Formula; Space group; Method; Bulk modulus B_0 [GPa]
RbNaO; P4/nmm; r2SCAN meta-GGA; 40
Ag2HgSnTe2Se2; C2; r²SCAN+rVV10; 36